Simulation summary

Q: What does MACE-MPA-0 (machine-learned potential) give for AlInYN3 (Imm2)?
A: The lowest optical-branch frequency at the BZ center (negative for an imaginary mode) is -283.5 cm-1.